{"compound": "amorphous HfO2 with 6.7 OH per nm²", "system": "reaction O-H* + HfCp(NMe2)3 → O-Hf(C5H5)(NMe2)2* + HNMe2 (HfCp(NMe2)3 = (cyclopentadienyl)tris(dimethylamido)hafnium) at a full inhibitor layer of pyrrole (bound by pyrrole + OH* → C4H4N* + H2O; 3.3 per nm²), less one molecule per cell,, 1.19 nm² cell, gas at 10 Pa", "method": "transition-state theory on r2SCAN+rVV10", "remark": "not checked against measurements; an unconfirmed saddle; one patch of a glass that a learned potential made; with estimated vibrations", "log10(A / s⁻¹) for the reaction from the adsorbed state at 250 °C": 10.4, "log10(k/s⁻¹) from the adsorbed state at 250 °C": -2.7}
{"compound": "amorphous SiO2 surface bearing 4.1 OH groups per nm²", "system": "reaction [C4H12NSi]* + Ru(chd)(CO)3 → [C4H12NSi]Ru(chd)(CO)2* + CO (Ru(chd)(CO)3 = tricarbonyl(1,3-cyclohexadiene)ruthenium) at a full inhibitor layer of bis(dimethylamino)dimethylsilane (bound by SiMe2(NMe2)2 + H* → SiC4H12N* + C2H7N; 2.1 per nm²), less one molecule per cell,, 1.45 nm² surface unit cell, gas-phase pressure of 10 Pa", "method": "transition-state theory on r2SCAN+rVV10", "remark": "not checked against measurements; an unconfirmed saddle; one patch of a glass that a learned potential made; the reference layer relaxed to a lower form; the slab has a lower form; with estimated vibrations", "log10(A / s⁻¹) for the reaction from the adsorbed state at 250 °C": 14.5, "log10(k/s⁻¹) from the adsorbed state at 250 °C": -4.9}
{"compound": "Ru(0001) (clean surface)", "system": "reaction [CHO2]* + HfCp(NMe2)3 → NMe2* + [CHO2]Hf(C5H5)(NMe2)2* (HfCp(NMe2)3 = (cyclopentadienyl)tris(dimethylamido)hafnium) at a full inhibitor layer of HCOOH (bound by HCOOH → CHO2* + ½ H2; 7.6 per nm²), less one molecule per cell,, 1.57 nm² surface unit cell, gas-phase pressure of 10 Pa", "method": "transition-state theory on r2SCAN+rVV10", "remark": "not checked against measurements; with estimated vibrations", "log10(A / s⁻¹) for the reaction from the adsorbed state at 250 °C": 8.4, "log10(k/s⁻¹) from the adsorbed state at 250 °C": -12.9}
{"compound": "W(110) (clean surface)", "system": "reaction Mo(CO)6 → Mo(CO)5* + CO* at a full inhibitor layer of (dimethylamino)trimethylsilane (bound by SiMe3(NMe2) → SiC5H14N* + ½ H2; 2.0 per nm²), 1.48 nm² surface unit cell, gas-phase pressure of 10 Pa", "method": "transition-state theory on r2SCAN+rVV10", "remark": "not checked against measurements; from a constrained structure, not a true saddle; the inhibitors move aside, over an unknown barrier; the rate leaves out the wait in a deeper state, so may be far too fast; the top may be a constrained point on the way into the layer; with estimated vibrations", "log10(A / s⁻¹) for the reaction from the adsorbed state at 250 °C": 10.4, "log10(k/s⁻¹) from the adsorbed state at 250 °C": 12.1, "log10 of the reverse rate constant in s⁻¹ at 250 °C": -25.6, "log10 of the reactive uptake coefficient at 250 °C": -1.0}
{"compound": "bare TiN(100)", "system": "reaction [C5H7O2]* + RuCp2 → C5H5* + [C5H7O2]Ru(C5H5)* (RuCp2 = bis(cyclopentadienyl)ruthenium) at a full inhibitor layer of acetylacetone (enol) (bound by Hacac → C5H7O2* + ½ H2; 3.4 per nm²), less one molecule per cell,, 1.78 nm² cell, gas at 10 Pa", "method": "transition-state theory on r2SCAN+rVV10", "remark": "not checked against measurements; from a constrained structure, not a true saddle; with estimated vibrations", "log10(A / s⁻¹) for the reaction from the adsorbed state at 250 °C": 12.8, "log10(k/s⁻¹) from the adsorbed state at 250 °C": -35.3}
{"compound": "amorphous Al2O3 surface bearing 7.2 OH groups per nm²", "system": "reaction O-[C3H9Si]* + MoO2Cl2 → O-MoO2Cl* + [C3H9Si]Cl at a full inhibitor layer of chlorotrimethylsilane (bound by SiMe3Cl + H* → SiC3H9* + HCl; 2.7 per nm²), less one molecule per cell,, 1.11 nm² surface unit cell, gas-phase pressure of 10 Pa", "method": "transition-state theory on r2SCAN+rVV10", "remark": "not checked against measurements; one patch of a glass that a learned potential made; the slab has a lower form; with estimated vibrations", "log10(A / s⁻¹) for the reaction from the adsorbed state at 400 °C": 12.2, "log10(k/s⁻¹) from the adsorbed state at 400 °C": 1.2}
{"compound": "amorphous Si3N4 with 4.3 NH2 and 4.3 NH per nm²", "system": "reaction RuO4 → RuO4* (in which the surface's Si-N bond parts) at a full inhibitor layer of octylphosphonic acid (bound by OctPO3H2 + NH2* → PC8H18O3* + NH3; 4.3 per nm²), 1.16 nm² cell, gas at 10 Pa", "method": "transition-state theory on r2SCAN+rVV10", "remark": "not checked against measurements; from a constrained structure, not a true saddle; its edge-sharing tetrahedra may be unusually reactive; one patch of a glass that a learned potential made; the slab has a lower form; with estimated vibrations", "log10(A / s⁻¹) for the reaction from the adsorbed state at 250 °C": 12.3, "log10(k/s⁻¹) from the adsorbed state at 250 °C": -38.6}
{"compound": "Mo(110) (clean surface)", "system": "reaction Ru(EtCp)2 → Ru(EtCp)* + EtCp* (Ru(EtCp)2 = bis(ethylcyclopentadienyl)ruthenium) at a full inhibitor layer of acetic acid (bound by AcOH → C2H3O* + O* + ½ H2; 3.9 per nm²), 1.54 nm² surface unit cell, gas-phase pressure of 10 Pa", "method": "transition-state theory on r2SCAN+rVV10", "remark": "not checked against measurements; from a constrained structure, not a true saddle; the top may be a constrained point on the way into the layer; with estimated vibrations", "log10(A / s⁻¹) for the reaction from the adsorbed state at 250 °C": 12.9, "log10(k/s⁻¹) from the adsorbed state at 250 °C": -9.9}